First-principles data

Compound & Space group & System & Theory & Result & experimental value \\
\hline
Al2CoV & P4/mmm & - & r²SCAN & bulk modulus 158 GPa & - \\
LiSr2LaBe2C6O18 & C2 & - & r²SCAN & net magnetic moment 0.00 μB per atom & - \\
VIrBi2Te6 & P2_1 & - & r2SCAN+rVV10 & calculated least direct gap 0.68 eV & - \\
Co4Fe3Ge & P4/mmm & double counting: fixed, bands: r2scan, kelvin: 600 & r2SCAN+DMFT at 600 K with a fixed double counting & magnetic ions' share of the states at the poorer edge of the gap by DMFT, taken as 0 if there is no gap or a wide band sets it 0.00 %; mean lasting moment of the Fe atoms by DMFT 2.48 μB & - \\
MnZnCuCaSe4 & Cm & - & r²SCAN & density 4.85 g/cm³; energy above competing phases 34 meV/atom; cohesive energy 3.65 eV/atom; states at Fermi level 0.13 per eV per atom & - \\
W3HfRb2O12 & R-3m & - & r2SCAN+rVV10 & density 6.52 g/cm³; energy above competing phases 21 meV/atom; cohesive energy 6.38 eV/atom & - \\
Ti2Co2In & P4/mbm & - & r²SCAN & largest atomic moment 1.04 μB; magnetisation 0.00 T; size of the spin polarisation at Fermi level 0.00 %; lead of parallel spins over the best other order -26 meV per magnetic atom & - \\
Mg3La2N4 & P2_1/c & - & r²SCAN & density 4.82 g/cm³; energy above competing phases 92 meV/atom; cohesive energy 4.67 eV/atom & - \\
PdNbS3 & C2/c & - & r2SCAN+rVV10 & density 5.22 g/cm³; energy above competing phases 16 meV/atom; cohesive energy 5.01 eV/atom; states at Fermi level 0.20 per eV per atom & - \\
TiAgAu2P5 & P21/m & - & r2SCAN+rVV10 & density 7.04 g/cm³; energy above competing phases 215 meV/atom; cohesive energy 3.89 eV/atom; states at Fermi level 0.28 per eV per atom & - \\
ZnWS4 & I-4 & - & r²SCAN & electronic permittivity by r2SCAN 6.56 & - \\
Sn2Al3Nb15 & R-3 & (01-12) surface plane & r²SCAN & work function 3.87 eV & - \\
GaSr3O2 & C2/m & - & r²SCAN & formation energy -2.10 eV per atom & - \\
CrCoIrPdPtZn3 & P-4m2 & - & r²SCAN & formation energy -0.32 eV per atom & - \\
Nb2Te5 & Cmcm & - & r2SCAN+rVV10 & density 6.81 g/cm³; energy above competing phases 174 meV/atom; cohesive energy 4.04 eV/atom; states at Fermi level 0.53 per eV per atom & - \\
PbS & P6_3/mmc & - & r2SCAN+rVV10 & density 7.49 g/cm³; energy above competing phases 68 meV/atom; cohesive energy 3.69 eV/atom & PbS (Fm-3m): cohesive energy = 574.2 kJ/mol, or 2.976 eV per atom (standard enthalpy of atomisation at 298 K); PbS (phase not stated): density = 7500 kg/m³ (cubic) \\